| Compound | Space group | System | Theory | Remark | Result |
|---|---|---|---|---|---|
| cubic SrMoO3 | Pm-3m | (221) surface | r2SCAN meta-GGA | - | surface energy σ 1.47 J/m2 |
| SiSeS | P21/c | - | HSE06 hybrid DFT | - | calculated Eg^dir 3.77 eV |
| Li3Nb3TeO12 | P1, No. 1 | - | r2SCAN meta-GGA | - | mean atomic volume 10.9 Å³/atom |
| Sc3Cu4Si4(114) | Immm, No. 71 | - | r2SCAN meta-GGA | - | surface energy σ 1.72 J/m2 |
| InSn3Bi | P21/m, No. 11 | - | r²SCAN+rVV10 | - | energy width of the hyperbolic regime 0.00 eV; chroma in the L*a*b* color space 1; L* value 91; a* -1; yellowness (b*) 0.0; minimum ħω_p over polarizations 5.07 eV |
| Sr2GdCu3O7 | Pmmm, No. 47 | - | r²SCAN+U | - | net magnetic moment μ 0.00 μB per atom |
| Ti3AlH3 | Pm-3n, No. 223 | - | r2SCAN meta-GGA | the magnetic order is undecided | maximum atomic magnetic moment μ_max 0.21 μ_B; magnetization 0.21 T; abs((N_↑ − N_↓)/(N_↑ + N_↓)) at EF 7 %; energy of the lowest non-ferromagnetic order relative to the ferromagnetic state 3 meV per magnetic atom |
| Lu2HgO4 | C2/m | (201) surface | r2SCAN meta-GGA | - | surface energy σ 0.84 J/m2 |
| Sr6ZrO8 | Fm-3m | temperature: 600, mass of: Sr, mass: 24.3 | Boltzmann equation in the hybrid HSE06, with Sr's mass set to 24.3 | - | proportion of lattice thermal conductivity due to interband phonon tunnelling at 600 K (Boltzmann transport, HSE06, modified mass for one element) 23.20 %; four-phonon scattering fraction for heat-carrying phonons at 600 K (BTE, HSE06, one element's mass changed) 10.0 %; median mean free path for heat conduction at 600 K from the phonon Boltzmann equation with HSE06 and a modified mass for one element 14.0 nm; a-axis lattice thermal conductivity at 600 K (BTE, HSE06, atomic mass of one element modified) 3.13 W m⁻¹ K⁻¹; b-axis lattice thermal conductivity κ_lat at 600 K with mass substitution on one element (HSE06, phonon BTE) 3.13 W m⁻¹ K⁻¹; lattice thermal conductivity along the c axis at 600 K (BTE, HSE06) with the atomic mass of one element altered 3.13 W m⁻¹ K⁻¹ |
| ordered BeSn0.5Si0.5As2 | I-4, No. 82 | - | r2SCAN meta-GGA | - | mean atomic volume 20.6 Å³/atom |
| ZnNi9O10 | P-1 | - | r²SCAN+U, with HSE06's ε∞ | - | ω_max(Γ) with LO–TO splitting 591 cm⁻¹; static birefringence 0.11 |
| Al3O3N | R-3m, No. 166 | temperature: 300, mass of: Al, mass: 69.7 | Boltzmann equation in the hybrid HSE06, with Al's mass set to 69.7 | - | proportion of lattice thermal conductivity due to interband phonon tunnelling at room temperature (Boltzmann transport, HSE06, modified mass for one element) 2.00 %; four-phonon scattering fraction for heat-carrying phonons at room temperature (BTE, HSE06, one element's mass changed) 3.0 %; median mean free path for heat conduction at room temperature from the phonon Boltzmann equation with HSE06 and a modified mass for one element 189.1 nm; a-axis lattice thermal conductivity at room temperature (BTE, HSE06, atomic mass of one element modified) 30.81 W m⁻¹ K⁻¹; b-axis lattice thermal conductivity κ_lat at room temperature with mass substitution on one element (HSE06, phonon BTE) 30.81 W m⁻¹ K⁻¹; lattice thermal conductivity along the c axis at room temperature (BTE, HSE06) with the atomic mass of one element altered 33.85 W m⁻¹ K⁻¹ |
| SrP8(101) | P-1, No. 2 | - | r2SCAN meta-GGA | - | electron work function 3.95 eV |
| Cu2Mg(PO4)2 | P1, No. 1 | - | Boltzmann equation in r²SCAN+U | - | off-diagonal share of the phonon thermal conductivity at room temperature in an r2SCAN+U BTE calculation 4.58 %; mean phonon Γ/ω at room temperature (r2SCAN+U BTE) 1.78 % |
| BaPo | Fm-3m | - | r2SCAN meta-GGA | - | r2SCAN-BTE κl ∥ a at room temperature 5.59 W m⁻¹ K⁻¹; lattice thermal conductivity along the b axis at room temperature (BTE, r2SCAN) 5.59 W m⁻¹ K⁻¹; lattice contribution to the c-axis thermal conductivity at room temperature from Boltzmann transport theory at the r2SCAN level 5.59 W m⁻¹ K⁻¹; thermal-conductivity-weighted median phonon mean free path at room temperature from r2SCAN BTE calculations 31.0 nm; isotropic average of the lattice thermal conductivity tensor at room temperature without isotopic disorder (phonon Boltzmann equation, r2SCAN meta-GGA) 5.60 W m⁻¹ K⁻¹; proportion of heat-carrying phonon scattering due to four-phonon interactions in an r2SCAN BTE calculation at room temperature 19.0 % |
| zinc-blende gallium(III) nitride | - | temperature: 300, mass of: N, mass: 31.0 | Boltzmann equation in the hybrid HSE06, with N's mass set to 31 | - | ⟨κl⟩ (300 K, BTE, HSE06, one element assigned a different mass) 134.38 W m⁻¹ K⁻¹; phonon thermal conductivity κph in the best heat-conducting direction at room temperature from HSE06 Boltzmann transport, with the mass of one atomic species altered 134.38 W m⁻¹ K⁻¹; lattice thermal conductivity along the least conductive direction at room temperature (BTE, HSE06, atomic mass of one element changed) 134.38 W m⁻¹ K⁻¹; ratio of maximum to minimum directional lattice thermal conductivity at room temperature from the Boltzmann transport equation with HSE06 and a modified atomic mass for one element 1.00; mean lattice thermal conductivity κl at room temperature from HSE06 Boltzmann transport, with all elements monoisotopic and one assigned a different mass 142.60 W m⁻¹ K⁻¹; mean frequency-normalised phonon broadening at room temperature from HSE06 Boltzmann transport with one element's atomic mass artificially changed 0.30 % |